Simulation summary

## AlBi4InSr2 [Pmma, #51], superlattice, 2/2 stacking
PET-MAD-S 1.6 (machine-learned potential) results
V/N: 30.5 Å^3/atom

## HNbS2, two-dimensional crystal
HSE06+D3 results
calculated lowest direct bandgap: 3.651 eV

## Hf2NTi [Cmmm, #65]
PBEsol results
calculated electronic band gap: 0.00 eV

## HfPdRuCu [P4/mmm], 1 + 1 superlattice
r²SCAN+rVV10 results
remark: doubtful: it includes the strain energy of another functional's geometry
E_form: -0.52 eV per atom

## Fe3PdPt [I4mm, #107]
PBEsol results
V/N: 12.8 Å^3/atom

## CInV2 [P63/mmc, #194]
vdW-DF results
calculated electronic band gap: 0.00 eV

## Mn4Co2SnSi [P-4m2], 1 + 1 superlattice
PBEsol results
remark: doubtful
V/N: 11.8 Å^3/atom

## HfNTi [P2/m, #10]
HSE06 results
V/N: 13.9 Å^3/atom

## Al2Co2GeSi [P4/nmm, #129], superlattice, 2/2 stacking
SOGGA11 results
calculated electronic band gap: 0.00 eV

## K6OSeS [P3m1], 1 + 1 superlattice
LDA results
average electron effective mass: 0.29 mₑ

## GeNi4Si [P4/mmm, #123]
MS2 results
density of electronic states g(E) within roughly 0.4 eV on either side of the Fermi level: 0.423 states/eV per atom

## rutile germania [P42/mnm, #136]
LDA results
E_form: -2.06 eV per atom
expt.: formation enthalpy = -2.0045 eV/atom (crII, 298.15 K)

## Cr2InY2 [Cmmm, #65]
PET-OMat-S (machine-learned potential) results
remark: doubtful: it relaxed to a cell whose proportions differ from the given one's by over 8%
shear modulus (VRH average): 25.40 GPa
aggregate Young's modulus Y (VRH): 67.39 GPa
maximum zone-centre vibrational frequency of the computational cell: 290.6 cm-1
νH: 0.326
longitudinal sound speed in the polycrystalline material: 4.150 km s⁻¹
S-wave velocity of the polycrystalline material: 2.107 km s⁻¹

## Co4GaMn2Si [P4/nmm, #129], superlattice, 2/2 stacking
PET-OMat-S (machine-learned potential) results
shear modulus (VRH average): 100.2 GPa
aggregate Young's modulus Y (VRH): 257.5 GPa
νH: 0.285
longitudinal sound speed in the polycrystalline material: 6.424 km s⁻¹
S-wave velocity of the polycrystalline material: 3.522 km s⁻¹
Debye temperature from elastic constants: 519.5 K

## BiInTe2 [R-3m, #166]
r2SCAN results
E_form: -0.29 eV per atom

## CGa2NZr6 [Amm2, #38], superlattice, 2/2 stacking
PBEsol results
E_form: -0.96 eV per atom